At the r2SCAN+rVV10 level, the reaction Ru(tmm)(CO)3 → Ru(tmm)(CO)2* + CO* (Ru(tmm)(CO)3 = tricarbonyl(trimethylenemethane)ruthenium) at a full inhibitor layer of (dimethylamino)dimethyl(octyl)silane (bound by SiMe2(nOct)(NMe2) → SiC12H28N* + ½ H2; 1.3 per nm²), less one molecule per cell, on bare Cu(111) (1.48 nm² cell) shows a q_Bader of the reacting Cu atom at the transition state of 0.14 e, a q_Bader of the reacting Ru atom at the transition state of 0.61 e and a q_Bader of the reacting C atom at the transition state of 0.71 e.